Simulation summary

Within WC, Sn3SiS8 (P-4) (remark: doubtful: it includes the strain energy of another functional's geometry) is found to have a ΔE_mix vs. I-42d SiS2 and I-42d SnS2 of -6.556 meV/atom.